Relaxed structures from a DFT study of the reaction O-Sn(NMe2)3* + H2O → O-Sn(NMe2)2(OH)* + HNMe2 (co-reactant's ligand exchange; following O-H* + Sn(NMe2)4 → O-Sn(NMe2)3* + HNMe2; the grafted Sn is bonded to one O and one OH of the surface) on hydroxylated wurtzite ZnO(0001), with 5.6 bridging OH per nm²

They can include metastable forms and reference structures, such as a clean host or a free molecule. Learned potentials proposed many of the starting structures, and made any amorphous part.

A slab (C6H31N3O55SnZn48), relaxed in r2SCAN+rVV10 with the first 54 atoms held:
144
Lattice="11.174 0 0 -5.587 9.677 0 0 0 30" pbc="T T F"
H 0.863 1.576 6
H 6.45 1.576 6
H 0.863 4.802 6
H 6.45 4.802 6
H 0.863 8.027 6
H 6.45 8.027 6
O 0.86 1.577 6.964
O 6.447 1.577 6.964
O 3.672 3.197 6.997
O 9.259 3.197 6.997
O 0.86 4.803 6.964
O 6.447 4.803 6.964
O -1.915 6.423 6.997
O 3.672 6.423 6.997
O 0.86 8.028 6.964
O 6.447 8.029 6.964
O -1.915 9.648 6.997
O 3.672 9.648 6.997
Zn 4.475 1.585 7.592
Zn 10.062 1.585 7.592
Zn 1.898 3.19 7.626
Zn 7.486 3.19 7.626
Zn -1.112 4.81 7.592
Zn 4.475 4.81 7.592
Zn -3.688 6.416 7.626
Zn 1.898 6.416 7.626
Zn -1.112 8.036 7.592
Zn 4.475 8.036 7.592
Zn -3.688 9.642 7.626
Zn 1.898 9.642 7.626
O 4.606 1.587 9.586
O 10.193 1.587 9.586
O 1.752 3.179 9.559
O 7.339 3.179 9.559
O -0.981 4.812 9.586
O 4.606 4.812 9.586
O 1.752 6.405 9.559
O 7.339 6.405 9.559
O -0.981 8.038 9.586
O 4.606 8.038 9.586
O -3.836 9.63 9.559
O 1.752 9.63 9.559
Zn 3.638 3.2 10.166
Zn 9.225 3.2 10.166
Zn -1.949 6.425 10.166
Zn 3.638 6.425 10.166
Zn -1.949 9.651 10.166
Zn 3.638 9.651 10.166
Zn 0.864 1.565 10.272
Zn 6.451 1.565 10.272
Zn 0.864 4.791 10.272
Zn 6.451 4.79 10.272
Zn 0.864 8.016 10.272
Zn 6.451 8.016 10.272
O 3.587 3.172 12.108
O 9.183 3.237 12.122
O -2.011 9.579 12.126
O 0.881 1.546 12.222
O 6.478 1.583 12.207
O 0.909 4.791 12.245
O 6.436 4.835 12.207
O -1.954 6.427 12.161
O 3.609 6.466 12.155
O 0.874 8.044 12.248
O 6.438 8.007 12.213
O 3.611 9.621 12.153
Zn 4.544 1.537 12.614
Zn 10.131 1.598 12.646
Zn -1 4.815 12.75
Zn 4.523 4.803 12.667
Zn -1.015 8.038 12.83
Zn 1.796 3.146 12.918
Zn 7.351 3.226 12.852
Zn 1.795 6.432 12.922
Zn 7.38 6.432 12.906
Zn 4.587 8.044 12.86
Zn -3.819 9.587 12.933
Zn 1.794 9.661 12.929
O 4.532 1.455 14.511
O 10.087 1.702 14.562
O 4.425 4.725 14.585
O -0.939 4.79 14.71
O 7.288 3.31 14.83
O -0.966 8.032 14.801
O 4.642 8.079 14.833
O 7.392 0.102 14.936
O 1.803 3.035 14.93
O 1.814 6.438 14.946
O 7.408 6.38 14.874
O -3.879 9.531 14.909
Zn 9.328 0.051 15.338
Zn 3.732 3.058 15.335
Zn 9.171 3.259 15.287
Zn -1.883 6.374 15.331
Zn 3.738 6.413 15.333
Zn 0.683 1.448 15.383
Zn 6.266 1.711 15.39
Zn 0.901 4.733 15.436
Zn 6.22 4.86 15.412
Zn -1.982 9.675 15.387
Zn 0.866 8.112 15.561
Zn 6.535 7.885 15.885
O 5.152 2.817 16.739
O 5.223 6.168 16.671
O 10.547 0.698 16.844
O 3.99 0.317 17.245
H 4.776 2.113 17.3
H 9.782 2.095 17.307
O 9.42 3.024 17.279
O 0.428 4.432 17.313
O -1.384 6.348 17.266
H -0.93 3.578 17.44
H -0.627 5.736 17.446
H 10.839 0.145 17.573
H 6.339 0.768 17.618
H 5.104 5.807 17.553
N 0.826 8.327 17.579
H 7.981 0.081 17.748
H 1.126 4.15 17.908
N -3.649 7.933 17.858
H 1.301 6.304 17.978
H 2.692 7.405 17.978
Sn -1.386 8.235 18.039
C 1.34 9.627 18.032
H 7.488 5.813 18.051
H 1.629 0.321 18.206
C 1.63 7.303 18.254
C 7.24 6.703 18.625
C -4.153 9.04 18.687
H 6.183 6.672 18.915
H 5.944 8.913 18.89
H 6.876 0.031 19.127
H 1.571 7.41 19.346
H -3.358 6.687 19.558
H -3.673 9.048 19.676
H -1.04 6.016 20.05
N -1.271 8.101 20.058
H 4.283 0.506 20.306
C -0.933 6.868 20.726
C -1.071 9.276 20.871
H 0.101 6.864 21.109
H -0.034 9.368 21.237
H -1.595 6.69 21.588
H -1.723 9.26 21.759

A slab (C6H31N3O55SnZn48), relaxed in r2SCAN+rVV10 with the first 54 atoms held:
144
Lattice="11.174 0 0 -5.587 9.677 0 0 0 30" pbc="T T F"
H 0.863 1.576 6
H 6.45 1.576 6
H 0.863 4.802 6
H 6.45 4.802 6
H 0.863 8.027 6
H 6.45 8.027 6
O 0.86 1.577 6.964
O 6.447 1.577 6.964
O 3.672 3.197 6.997
O 9.259 3.197 6.997
O 0.86 4.803 6.964
O 6.447 4.803 6.964
O -1.915 6.423 6.997
O 3.672 6.423 6.997
O 0.86 8.028 6.964
O 6.447 8.029 6.964
O -1.915 9.648 6.997
O 3.672 9.648 6.997
Zn 4.475 1.585 7.592
Zn 10.062 1.585 7.592
Zn 1.898 3.19 7.626
Zn 7.486 3.19 7.626
Zn -1.112 4.81 7.592
Zn 4.475 4.81 7.592
Zn -3.688 6.416 7.626
Zn 1.898 6.416 7.626
Zn -1.112 8.036 7.592
Zn 4.475 8.036 7.592
Zn -3.688 9.642 7.626
Zn 1.898 9.642 7.626
O 4.606 1.587 9.586
O 10.193 1.587 9.586
O 1.752 3.179 9.559
O 7.339 3.179 9.559
O -0.981 4.812 9.586
O 4.606 4.812 9.586
O 1.752 6.405 9.559
O 7.339 6.405 9.559
O -0.981 8.038 9.586
O 4.606 8.038 9.586
O -3.836 9.63 9.559
O 1.752 9.63 9.559
Zn 3.638 3.2 10.166
Zn 9.225 3.2 10.166
Zn -1.949 6.425 10.166
Zn 3.638 6.425 10.166
Zn -1.949 9.651 10.166
Zn 3.638 9.651 10.166
Zn 0.864 1.565 10.272
Zn 6.451 1.565 10.272
Zn 0.864 4.791 10.272
Zn 6.451 4.79 10.272
Zn 0.864 8.016 10.272
Zn 6.451 8.016 10.272
O 3.593 3.171 12.109
O 9.181 3.232 12.131
O 3.598 6.446 12.145
O -1.994 9.577 12.12
O 3.607 9.637 12.149
O 0.879 1.546 12.223
O 6.482 1.588 12.209
O 0.9 4.782 12.247
O 6.439 4.849 12.214
O -1.964 6.429 12.165
O 6.434 8.009 12.2
O 0.881 8.043 12.25
Zn 4.548 1.536 12.62
Zn 10.135 1.598 12.669
Zn 4.526 4.8 12.678
Zn -1.009 4.82 12.751
Zn -1.01 8.032 12.831
Zn 4.575 8.038 12.819
Zn 1.803 3.141 12.916
Zn 7.343 3.234 12.854
Zn 1.79 6.422 12.923
Zn 7.373 6.455 12.935
Zn -3.808 9.579 12.912
Zn 1.795 9.664 12.935
O 4.55 1.451 14.516
O 10.107 1.7 14.601
O 4.436 4.718 14.602
O -0.96 4.792 14.715
O 7.277 3.333 14.843
O -0.946 8.01 14.801
O 4.59 8.053 14.759
O 7.4 0.104 14.949
O 1.826 3.027 14.929
O 1.801 6.402 14.947
O 7.386 6.453 14.906
O -3.83 9.517 14.864
Zn 9.338 0.03 15.34
Zn 9.163 3.239 15.255
Zn -1.909 6.383 15.335
Zn 3.73 6.41 15.325
Zn 0.732 1.421 15.363
Zn 6.277 1.71 15.405
Zn 3.762 3.048 15.356
Zn 0.886 4.704 15.415
Zn 6.23 4.929 15.389
Zn -1.959 9.656 15.383
Zn 0.88 8.097 15.554
Zn 6.446 8.011 15.986
O 10.843 0.217 16.688
O 5.221 6.224 16.678
O 5.165 2.764 16.779
O 4.052 0.281 17.236
H 4.778 2.018 17.285
O 9.339 3.1 17.299
O 0.379 4.277 17.286
O -1.416 6.295 17.294
H -0.905 3.547 17.414
H -0.644 5.702 17.436
H 10.668 0.549 17.573
H 5.093 5.891 17.569
N 0.838 8.241 17.574
H 6.391 0.679 17.674
H 8.712 3.665 17.764
H 2.432 9.635 17.782
H 1.082 3.97 17.864
H 1.288 6.197 17.906
N -3.608 7.96 17.947
H 2.686 7.284 17.975
H 7.43 5.85 18.092
Sn -1.374 8.204 18.059
C 1.376 9.517 18.066
C 1.617 7.184 18.225
H 1.757 0.352 18.319
C 7.238 6.735 18.695
C -4.072 9.078 18.791
H 6.182 6.744 18.992
H -5.154 9.007 18.952
H 1.327 9.561 19.163
H 1.533 7.248 19.319
H -3.353 6.663 19.624
H -3.599 9.047 19.784
H -0.921 6.02 20.108
N -1.141 8.103 20.069
H 4.346 0.506 20.285
C -0.897 6.878 20.785
C -1.073 9.287 20.888
H 0.087 6.877 21.283
H -0.091 9.396 21.378
H -1.653 6.702 21.568
H -1.832 9.277 21.687

A slab (C6H31N3O55SnZn48), relaxed in r2SCAN+rVV10 with the first 54 atoms held:
144
Lattice="11.174 0 0 -5.587 9.677 0 0 0 30" pbc="T T F"
H 0.863 1.576 6
H 6.45 1.576 6
H 0.863 4.802 6
H 6.45 4.802 6
H 0.863 8.027 6
H 6.45 8.027 6
O 0.86 1.577 6.964
O 6.447 1.577 6.964
O 3.672 3.197 6.997
O 9.259 3.197 6.997
O 0.86 4.803 6.964
O 6.447 4.803 6.964
O -1.915 6.423 6.997
O 3.672 6.423 6.997
O 0.86 8.028 6.964
O 6.447 8.029 6.964
O -1.915 9.648 6.997
O 3.672 9.648 6.997
Zn 4.475 1.585 7.592
Zn 10.062 1.585 7.592
Zn 1.898 3.19 7.626
Zn 7.486 3.19 7.626
Zn -1.112 4.81 7.592
Zn 4.475 4.81 7.592
Zn -3.688 6.416 7.626
Zn 1.898 6.416 7.626
Zn -1.112 8.036 7.592
Zn 4.475 8.036 7.592
Zn -3.688 9.642 7.626
Zn 1.898 9.642 7.626
O 4.606 1.587 9.586
O 10.193 1.587 9.586
O 1.752 3.179 9.559
O 7.339 3.179 9.559
O -0.981 4.812 9.586
O 4.606 4.812 9.586
O 1.752 6.405 9.559
O 7.339 6.405 9.559
O -0.981 8.038 9.586
O 4.606 8.038 9.586
O -3.836 9.63 9.559
O 1.752 9.63 9.559
Zn 3.638 3.2 10.166
Zn 9.225 3.2 10.166
Zn -1.949 6.425 10.166
Zn 3.638 6.425 10.166
Zn -1.949 9.651 10.166
Zn 3.638 9.651 10.166
Zn 0.864 1.565 10.272
Zn 6.451 1.565 10.272
Zn 0.864 4.791 10.272
Zn 6.451 4.79 10.272
Zn 0.864 8.016 10.272
Zn 6.451 8.016 10.272
O 3.584 3.173 12.106
O 9.18 3.234 12.123
O -2.012 9.575 12.126
O 0.885 1.55 12.224
O 6.471 1.577 12.208
O 0.911 4.791 12.24
O 6.432 4.839 12.206
O -1.953 6.43 12.155
O 3.61 6.469 12.157
O 0.877 8.04 12.244
O 6.437 8.011 12.214
O 3.614 9.62 12.157
Zn 4.534 1.537 12.616
Zn 10.136 1.597 12.641
Zn -0.996 4.819 12.739
Zn 4.516 4.803 12.67
Zn 7.341 3.224 12.838
Zn -1.011 8.036 12.833
Zn 1.798 3.154 12.932
Zn 1.795 6.428 12.93
Zn 7.386 6.436 12.901
Zn 4.589 8.04 12.871
Zn -3.818 9.588 12.936
Zn 1.794 9.654 12.927
O 4.513 1.46 14.513
O 10.094 1.703 14.563
O 4.419 4.72 14.588
O -0.942 4.786 14.692
O 7.273 3.307 14.819
O -0.955 8.029 14.797
O 7.398 0.097 14.936
O 1.806 3.048 14.939
O 1.818 6.434 14.941
O 7.415 6.384 14.866
O 4.649 8.08 14.85
O -3.883 9.533 14.915
Zn 9.168 3.273 15.225
Zn 9.337 0.049 15.327
Zn -1.874 6.37 15.35
Zn 0.699 1.461 15.371
Zn 6.259 1.691 15.368
Zn 3.74 3.061 15.368
Zn 6.22 4.875 15.381
Zn 3.732 6.408 15.354
Zn -1.979 9.662 15.391
Zn 0.897 4.739 15.488
Zn 0.873 8.097 15.577
Zn 6.552 7.878 15.899
O 5.225 6.148 16.672
O 5.189 2.767 16.759
O 10.53 0.776 16.871
O 4.024 0.281 17.24
O 9.168 2.856 17.25
H 4.786 2.048 17.286
H 9.667 1.956 17.266
O -1.373 6.327 17.261
O 0.495 4.617 17.364
H -0.59 5.662 17.393
H 5.084 5.769 17.543
H 10.846 0.25 17.612
H 6.345 0.741 17.618
H 8.294 2.743 17.641
H 0.004 3.821 17.589
N 0.857 8.304 17.593
H 7.997 0.066 17.762
N -3.65 7.93 17.846
H 7.486 5.816 18.049
H 2.737 7.4 17.978
Sn -1.362 8.194 18.037
C 1.353 9.609 18.041
H 1.356 6.281 18.051
H 1.651 0.324 18.184
C 1.68 7.294 18.276
C 7.234 6.707 18.621
C -4.147 9.046 18.666
H 6.176 6.674 18.907
H 5.947 8.93 18.863
H 6.884 0.015 19.135
H 1.643 7.439 19.364
H -3.363 6.697 19.554
H -3.674 9.053 19.657
H -0.967 6.031 20.085
N -1.275 8.106 20.057
H 4.23 0.514 20.255
C -0.913 6.894 20.753
C -1.122 9.303 20.848
H 0.11 6.932 21.16
H -0.098 9.423 21.24
H -1.591 6.705 21.6
H -1.799 9.295 21.717

A slab (C6H31N3O55SnZn48), relaxed in r2SCAN+rVV10 with the first 54 atoms held:
144
Lattice="11.174 0 0 -5.587 9.677 0 0 0 30" pbc="T T F"
H 0.863 1.576 6
H 6.45 1.576 6
H 0.863 4.802 6
H 6.45 4.802 6
H 0.863 8.027 6
H 6.45 8.027 6
O 0.86 1.577 6.964
O 6.447 1.577 6.964
O 3.672 3.197 6.997
O 9.259 3.197 6.997
O 0.86 4.803 6.964
O 6.447 4.803 6.964
O -1.915 6.423 6.997
O 3.672 6.423 6.997
O 0.86 8.028 6.964
O 6.447 8.029 6.964
O -1.915 9.648 6.997
O 3.672 9.648 6.997
Zn 4.475 1.585 7.592
Zn 10.062 1.585 7.592
Zn 1.898 3.19 7.626
Zn 7.486 3.19 7.626
Zn -1.112 4.81 7.592
Zn 4.475 4.81 7.592
Zn -3.688 6.416 7.626
Zn 1.898 6.416 7.626
Zn -1.112 8.036 7.592
Zn 4.475 8.036 7.592
Zn -3.688 9.642 7.626
Zn 1.898 9.642 7.626
O 4.606 1.587 9.586
O 10.193 1.587 9.586
O 1.752 3.179 9.559
O 7.339 3.179 9.559
O -0.981 4.812 9.586
O 4.606 4.812 9.586
O 1.752 6.405 9.559
O 7.339 6.405 9.559
O -0.981 8.038 9.586
O 4.606 8.038 9.586
O -3.836 9.63 9.559
O 1.752 9.63 9.559
Zn 3.638 3.2 10.166
Zn 9.225 3.2 10.166
Zn -1.949 6.425 10.166
Zn 3.638 6.425 10.166
Zn -1.949 9.651 10.166
Zn 3.638 9.651 10.166
Zn 0.864 1.565 10.272
Zn 6.451 1.565 10.272
Zn 0.864 4.791 10.272
Zn 6.451 4.79 10.272
Zn 0.864 8.016 10.272
Zn 6.451 8.016 10.272
O 3.586 3.172 12.106
O 9.182 3.237 12.122
O -2.012 9.578 12.126
O 0.88 1.547 12.221
O 6.479 1.583 12.206
O 0.909 4.791 12.245
O 6.436 4.835 12.207
O -1.954 6.428 12.161
O 3.608 6.467 12.155
O 0.874 8.045 12.248
O 6.436 8.007 12.213
O 3.611 9.62 12.154
Zn 4.544 1.537 12.612
Zn 10.131 1.598 12.647
Zn 4.521 4.803 12.667
Zn -1.001 4.815 12.75
Zn -1.015 8.038 12.832
Zn 1.796 3.146 12.919
Zn 7.35 3.225 12.853
Zn 1.794 6.432 12.923
Zn 7.381 6.432 12.904
Zn 4.587 8.043 12.864
Zn -3.821 9.588 12.93
Zn 1.794 9.662 12.931
O 4.534 1.455 14.507
O 10.086 1.702 14.563
O 4.423 4.723 14.583
O -0.941 4.79 14.709
O 7.285 3.311 14.83
O -0.967 8.032 14.803
O 4.642 8.076 14.839
O 7.393 0.104 14.938
O 1.804 3.036 14.929
O 1.813 6.437 14.945
O 7.408 6.383 14.873
O -3.883 9.533 14.905
Zn 9.329 0.05 15.343
Zn 3.734 3.056 15.339
Zn 9.169 3.258 15.287
Zn -1.883 6.373 15.335
Zn 3.735 6.409 15.34
Zn 3.602 0 15.38
Zn 0.683 1.451 15.386
Zn 6.266 1.711 15.395
Zn 0.9 4.733 15.434
Zn 6.22 4.865 15.406
Zn 0.868 8.114 15.561
Zn 6.533 7.889 15.88
O 5.144 2.799 16.746
O 5.215 6.153 16.677
O 10.548 0.7 16.846
O 3.978 0.324 17.239
H 4.76 2.078 17.284
H 9.777 2.099 17.31
O 9.417 3.028 17.278
O 0.426 4.427 17.31
O -1.382 6.35 17.271
H -0.93 3.582 17.436
H -0.626 5.737 17.452
H 5.088 5.766 17.547
H 10.84 0.149 17.576
H 6.34 0.768 17.627
N 0.817 8.326 17.578
H 7.974 0.071 17.784
N -3.652 7.926 17.848
H 1.123 4.134 17.903
H 7.494 5.804 18.029
H 1.294 6.3 17.965
H 2.677 7.408 18.011
Sn -1.389 8.242 18.034
C 1.327 9.621 18.048
H 1.621 0.311 18.215
C 1.609 7.297 18.261
C 7.25 6.691 18.61
C -4.161 9.025 18.686
H 6.197 6.654 18.912
H 5.936 8.893 18.884
H 6.84 0.016 19.142
H 1.52 7.391 19.352
H -3.336 6.667 19.536
H -3.686 9.026 19.676
N -1.215 8.167 20.045
H -0.946 6.089 20.117
H 4.198 0.569 20.232
C -0.982 6.953 20.785
C -1.236 9.36 20.854
H -0.028 6.988 21.336
H -0.29 9.499 21.403
H -1.775 6.764 21.527
H -2.043 9.335 21.605

A slab (C6H29N3O54SnZn48), relaxed in r2SCAN+rVV10 with the first 54 atoms held:
141
Lattice="11.174 0 0 -5.587 9.677 0 0 0 30" pbc="T T F"
H 0.863 1.576 6
H 6.45 1.576 6
H 0.863 4.802 6
H 6.45 4.802 6
H 0.863 8.027 6
H 6.45 8.027 6
O 0.86 1.577 6.964
O 6.447 1.577 6.964
O 3.672 3.197 6.997
O 9.259 3.197 6.997
O 0.86 4.803 6.964
O 6.447 4.803 6.964
O -1.915 6.423 6.997
O 3.672 6.423 6.997
O 0.86 8.028 6.964
O 6.447 8.029 6.964
O -1.915 9.648 6.997
O 3.672 9.648 6.997
Zn 4.475 1.585 7.592
Zn 10.062 1.585 7.592
Zn 1.898 3.19 7.626
Zn 7.486 3.19 7.626
Zn -1.112 4.81 7.592
Zn 4.475 4.81 7.592
Zn -3.688 6.416 7.626
Zn 1.898 6.416 7.626
Zn -1.112 8.036 7.592
Zn 4.475 8.036 7.592
Zn -3.688 9.642 7.626
Zn 1.898 9.642 7.626
O 4.606 1.587 9.586
O 10.193 1.587 9.586
O 1.752 3.179 9.559
O 7.339 3.179 9.559
O -0.981 4.812 9.586
O 4.606 4.812 9.586
O 1.752 6.405 9.559
O 7.339 6.405 9.559
O -0.981 8.038 9.586
O 4.606 8.038 9.586
O -3.836 9.63 9.559
O 1.752 9.63 9.559
Zn 3.638 3.2 10.166
Zn 9.225 3.2 10.166
Zn -1.949 6.425 10.166
Zn 3.638 6.425 10.166
Zn -1.949 9.651 10.166
Zn 3.638 9.651 10.166
Zn 0.864 1.565 10.272
Zn 6.451 1.565 10.272
Zn 0.864 4.791 10.272
Zn 6.451 4.79 10.272
Zn 0.864 8.016 10.272
Zn 6.451 8.016 10.272
O 3.589 3.169 12.109
O 9.174 3.226 12.108
O -1.99 6.464 12.132
O -2.009 9.597 12.126
O 0.879 1.551 12.224
O 6.498 1.59 12.223
O 0.922 4.776 12.229
O 6.45 4.801 12.215
O 3.618 6.46 12.167
O 6.412 8.032 12.212
O 3.6 9.619 12.159
O 0.883 8.031 12.255
Zn 4.561 1.545 12.626
Zn 10.127 1.595 12.648
Zn -1.014 4.834 12.621
Zn 4.532 4.793 12.673
Zn -1.015 8.047 12.807
Zn 1.805 3.137 12.929
Zn 7.383 3.217 12.929
Zn 1.798 6.408 12.929
Zn 7.341 6.44 12.87
Zn 4.571 8.053 12.892
Zn -3.818 9.595 12.94
Zn 1.792 9.656 12.955
O 4.561 1.469 14.523
O -0.984 4.908 14.534
O 10.073 1.72 14.556
O 4.463 4.695 14.592
O 7.316 6.43 14.832
O -0.979 8.038 14.773
O 7.4 3.306 14.941
O 4.595 8.085 14.874
O -3.867 9.554 14.916
O 7.371 0.057 14.983
O 1.81 3.043 14.959
O 1.801 6.336 14.957
Zn -1.97 6.413 15.217
Zn -1.843 3.33 15.349
Zn 3.738 6.373 15.342
Zn 3.623 0.008 15.387
Zn 9.31 0.094 15.403
Zn 0.665 1.453 15.409
Zn 6.297 1.699 15.435
Zn 3.753 3.053 15.369
Zn 0.77 4.668 15.365
Zn 6.255 4.856 15.421
Zn 0.848 8.035 15.533
Zn 6.479 7.926 15.885
O 5.214 6.112 16.692
O 10.53 0.79 16.843
O 5.169 2.747 16.787
O -0.507 3.859 16.823
O 4.125 0.194 17.233
O -1.702 6.218 17.192
H 4.809 2.007 17.314
H -1.155 5.412 17.339
H -0.288 3.122 17.406
H 10.799 0.256 17.592
H 5.072 5.737 17.564
N 0.733 7.931 17.552
H 0.876 5.82 17.718
H 6.527 0.338 17.82
H 2.418 6.681 17.879
N -3.735 8.041 17.866
H 2.471 9.106 17.909
H 1.724 0.475 18.045
Sn -1.458 8.084 18.001
C 1.343 6.724 18.114
C 1.401 9.089 18.165
H 7.264 5.964 18.262
C -4.085 9.256 18.621
C 7.032 6.917 18.731
H 5.958 6.97 18.943
H -5.146 9.235 18.918
H 1.245 6.706 19.208
H 1.324 9.052 19.26
H -3.529 9.312 19.568
H -3.624 6.969 19.697
N -1.251 7.959 20.011
H -1.302 5.864 20.065
H 4.442 0.363 20.227
C -1.211 6.719 20.74
C -1.133 9.134 20.838
H -0.267 6.604 21.298
H -0.192 9.134 21.413
H -2.029 6.643 21.476
H -1.956 9.212 21.569

A slab (C4H24N2O55SnZn48), relaxed in r2SCAN+rVV10 with the first 54 atoms held:
134
Lattice="11.174 0 0 -5.587 9.677 0 0 0 30" pbc="T T F"
H 0.863 1.576 6
H 6.45 1.576 6
H 0.863 4.802 6
H 6.45 4.802 6
H 0.863 8.027 6
H 6.45 8.027 6
O 0.86 1.577 6.964
O 6.447 1.577 6.964
O 3.672 3.197 6.997
O 9.259 3.197 6.997
O 0.86 4.803 6.964
O 6.447 4.803 6.964
O -1.915 6.423 6.997
O 3.672 6.423 6.997
O 0.86 8.028 6.964
O 6.447 8.029 6.964
O -1.915 9.648 6.997
O 3.672 9.648 6.997
Zn 4.475 1.585 7.592
Zn 10.062 1.585 7.592
Zn 1.898 3.19 7.626
Zn 7.486 3.19 7.626
Zn -1.112 4.81 7.592
Zn 4.475 4.81 7.592
Zn -3.688 6.416 7.626
Zn 1.898 6.416 7.626
Zn -1.112 8.036 7.592
Zn 4.475 8.036 7.592
Zn -3.688 9.642 7.626
Zn 1.898 9.642 7.626
O 4.606 1.587 9.586
O 10.193 1.587 9.586
O 1.752 3.179 9.559
O 7.339 3.179 9.559
O -0.981 4.812 9.586
O 4.606 4.812 9.586
O 1.752 6.405 9.559
O 7.339 6.405 9.559
O -0.981 8.038 9.586
O 4.606 8.038 9.586
O -3.836 9.63 9.559
O 1.752 9.63 9.559
Zn 3.638 3.2 10.166
Zn 9.225 3.2 10.166
Zn -1.949 6.425 10.166
Zn 3.638 6.425 10.166
Zn -1.949 9.651 10.166
Zn 3.638 9.651 10.166
Zn 0.864 1.565 10.272
Zn 6.451 1.565 10.272
Zn 0.864 4.791 10.272
Zn 6.451 4.79 10.272
Zn 0.864 8.016 10.272
Zn 6.451 8.016 10.272
O 3.587 3.162 12.112
O 9.175 3.224 12.12
O -1.979 6.459 12.127
O -1.975 9.6 12.111
O 0.848 1.595 12.21
O 6.522 1.577 12.229
O 0.928 4.797 12.237
O 6.434 4.772 12.206
O 3.602 6.441 12.168
O 6.396 8.031 12.204
O 3.596 9.623 12.172
O 0.894 8.03 12.27
Zn 4.585 1.554 12.62
Zn -1.005 4.827 12.634
Zn 10.111 1.595 12.703
Zn 4.525 4.787 12.697
Zn 7.338 6.415 12.8
Zn -1.005 8.04 12.813
Zn -3.812 9.635 12.811
Zn 1.804 3.155 12.939
Zn 7.384 3.211 12.948
Zn 4.541 8.035 12.865
Zn 1.8 6.415 12.986
Zn 1.796 9.647 13.006
O 4.611 1.47 14.515
O 10.058 1.697 14.625
O 4.469 4.684 14.616
O -0.982 4.905 14.552
O 7.28 6.41 14.746
O -3.843 9.642 14.748
O -1.006 8.023 14.78
O 4.561 8.028 14.858
O 1.819 3.068 14.963
O 7.398 3.305 14.965
O 1.809 6.353 15.036
O 7.39 0.024 15.057
Zn -2.015 6.398 15.197
Zn 3.618 0.024 15.328
Zn 0.7 1.484 15.438
Zn 3.764 3.031 15.376
Zn -1.845 3.333 15.378
Zn 0.768 4.683 15.413
Zn 9.349 0.06 15.481
Zn 6.321 1.691 15.474
Zn 6.267 4.868 15.462
Zn 3.768 6.321 15.453
Zn 6.46 8.051 15.508
Zn 0.797 8.026 15.623
O 5.133 2.67 16.826
O -0.507 3.854 16.84
O 10.751 0.597 16.855
O 5.216 5.918 16.866
O 3.797 0.21 17.222
O -1.975 6.17 17.19
H 4.713 1.935 17.317
H -1.34 5.451 17.385
O -3.93 8.004 17.369
H -5.559 9.64 17.429
H -0.257 3.156 17.456
H 4.952 5.274 17.534
N 0.413 7.948 17.627
H 6.855 7.162 17.655
H 0.606 5.837 17.795
H 6.182 0.361 17.887
Sn -1.825 8.089 17.941
H 2.085 6.744 18.147
H 2.107 9.129 18.146
C 0.991 6.75 18.253
C 1.018 9.119 18.291
H 0.761 6.717 19.326
H 0.827 9.099 19.372
H -2.098 5.817 19.943
N -1.873 7.908 19.962
H 3.633 0.318 20.205
H -3.539 6.68 20.515
C -2.436 6.688 20.509
C -2.343 9.088 20.672
H -3.441 9.167 20.702
H -2.105 6.562 21.548
H -1.987 9.062 21.71
